Computed values

## CsCoScF6 [C2/m]
r2SCAN+U results
effective hole mass parallel to b: 3.5 m₀

## ordered Ba0.25Sr0.75ZrO3 [Pm, No. 6]
r2SCAN meta-GGA results
DOS effective mass m_d* of the conduction band: 0.92 m₀
N_c at 300 K: 2.2e+19 cm⁻³
splitting between the lowest and second-lowest conduction bands: 0.02 eV
hole effective mass m_h*: 3.8 m₀
m_h* (DOS): 7.6 m₀
effective density of states in the valence band at 300 K: 5.2e+20 cm⁻³